Calculated properties

Crystal	Symmetry	System	Method	Remark	Result
trigonal CoAu2CuSn4	P3m1	neutral vacancy on the Sn sublattice (next to 3 Au and 3 Cu), 32-atom cell, from the pure elements	PET-OMat-S (machine-learned potential)	-	energy of formation 1.04 eV
Na3SbCo2O6	C2/m	(010) surface, 4.5 Å film	HISS	doubtful: the result may owe much to the strain of another method's geometry	theoretical electronic band gap 4.02 eV
monoclinic Ti4C3Sb	C2/m	-	PET-MAD-S 1.6 (machine-learned potential)	-	average volume per atom 12.6 Å^3/atom
Hf5N4	R-3m	Ta substituting for Hf (site 1 of 3), 1 in 20	r²SCAN+SOC	doubtful: it includes the strain energy of another functional's geometry	substitution energy 1.78 eV
Sn2TeSe6	-	neutral Sn-on-Se antisite defect (next to 1 Sn and 2 Te) in a sheet, 27-atom cell	r2SCAN meta-GGA	-	theoretical max. energy gap near EF 0.902 eV; theoretical energy of the lowest unoccupied state relative to the highest occupied state 0.902 eV
tetragonal NbW5Mo4(110)	P4/mmm	8.9 Å film	HISS	-	work function 4.90 eV
tetragonal ScPt2Zn	I-4m2	neutral Pt-on-Sc antisite defect, 36-atom cell, from the pure elements	PET-MAD-S 1.6 (machine-learned potential)	-	energy of formation 2.64 eV
monoclinic ordered Si0.5Sn0.5	P2/m	neutral interstitial Sn, 24-atom cell, Sn-rich	DFT (PBEsol)	-	energy of formation 1.51 eV